DFT results

Crystal & Case & Theory & Remark & Result \\
\hline
a-In-Ga-Zn-O (In:Ga:Zn = 3:1:2) containing an O_i defect & peroxide dumbbell when relaxed at charge 0, O–Zn 2.16 Å and O–In 2.21/2.40 Å at one end, O–In 2.12/2.25 Å at the other, ε$_{F}$ at CBM, vs. ½O$_{2}$ & r2SCAN & a learned potential made the glass; not checked against measurements, and a related check on crystals missed; one site in one model; includes a lasting rearrangement of the glass & formation energy at charge -2 -1.02 eV \\
an interstitial N2 molecule in amorphous In-Ga oxide (In:Ga = 1:1) & at a site beside a void where it rests at charge 0 as an N2 molecule, with N bonded to no metal, and N bonded to no metal, Fermi level at the conduction band minimum, against N2 gas & HSE06 (relaxed in HSE06) & a learned potential made the glass; not checked against measurements; without dispersion; one site in one model & formation energy at charge 0 2.14 eV \\